First-principles data

Compound	Symmetry	Theory	Electronic density of states near the Fermi level (within about 0.4 eV) [states/eV per atom]
HfZrNbN$_{3}$	P-6m2	hybrid DFT (HSE06)	0.297